Simulation summary

(001)-oriented V4Si4SbAs3 surface (P4mm, no. 99), slab: large by RPBE → adsorption energy of H by RPBE 0.05 eV, adsorption energy of OH by RPBE 0.39 eV, adsorption energy of H less that of OH by RPBE -0.34 eV
(131)-oriented NiErGe3 surface (Cmmm, no. 65) by RPBE → adsorption energy of H by RPBE -0.04 eV, adsorption energy of CH3 by RPBE 0.77 eV, adsorption energy of H less that of CH3 by RPBE -0.81 eV
ScHf2Ti6N9 (R-3), (11-26) surface by RPBE → adsorption energy of H by RPBE -0.25 eV
(001)-oriented Pd5MgTe surface (P4/mmm, no. 123) by RPBE (remark: relaxed again to a volume 8% larger than its try's) → adsorption energy of H by RPBE -0.60 eV
(01-15)-oriented AlGa3Ni3 surface (R3m, no. 160) by RPBE → adsorption energy of H by RPBE -0.23 eV
(0001)-oriented NiLiGe surface (P63/mmc, no. 194) by RPBE → adsorption energy of H by RPBE 0.13 eV
(01-12)-oriented Co2Mn3As5 surface (R-3m, no. 166), slab: large by RPBE → adsorption energy of H by RPBE -0.23 eV, adsorption energy of S by RPBE -0.51 eV, adsorption energy of H less that of S by RPBE 0.28 eV
(111)-oriented τ-Al2Co21B6 surface by RPBE → adsorption energy of H by RPBE -0.56 eV
(10-10)-oriented Ga6Ni4Ca surface (P-6m2, no. 187) by RPBE → adsorption energy of H by RPBE -0.43 eV
(112)-oriented Au5Cu2Pt surface (P4/mmm, no. 123), slab: large by RPBE → adsorption energy of H by RPBE -0.28 eV, adsorption energy of S by RPBE -0.71 eV, adsorption energy of H less that of S by RPBE 0.44 eV
(10-12)-oriented SnNiLi surface (P63/mmc, no. 194) by RPBE → adsorption energy of H by RPBE -0.19 eV
(010)-oriented Au8Cu2Pd5Zr5 surface (P2/c, no. 13) by RPBE → adsorption energy of H by RPBE -0.38 eV
(111)-oriented PtRh6Mg4As6 surface (Im-3m, no. 229) by RPBE → adsorption energy of H by RPBE -0.26 eV, adsorption energy of CH3 by RPBE 1.13 eV, adsorption energy of H less that of CH3 by RPBE -1.39 eV
(201)-oriented Zn2Pt5Ge surface (Pbam, no. 55) by RPBE → adsorption energy of H by RPBE -0.42 eV, adsorption energy of S by RPBE -1.12 eV, adsorption energy of H less that of S by RPBE 0.71 eV
(10-10)-oriented Ga38As33 surface (P31m, no. 157) by RPBE (remark: relaxed again to a volume 9% larger than its try's) → adsorption energy of H by RPBE -0.20 eV
ScHfAsP (P4/nmm), (001) surface, slab: large by RPBE → adsorption energy of H by RPBE 1.02 eV, adsorption energy of CO by RPBE -0.44 eV, adsorption energy of H less that of CO by RPBE 1.46 eV